{"compound": "Ca5Ga2As6", "space_group": "Pbam", "method": "r²SCAN", "bulk modulus [GPa]": 54}
{"compound": "Sm₂Mo₃O₁₂", "space_group": "C2/c", "method": "r²SCAN", "bulk modulus [GPa]": 76}
{"compound": "Ba2HfO4", "space_group": "Pbam", "method": "r²SCAN+rVV10", "bulk modulus [GPa]": 111}
{"compound": "Pr₃Ni₄Ga₂", "space_group": "C2/m", "method": "r²SCAN", "bulk modulus [GPa]": 92}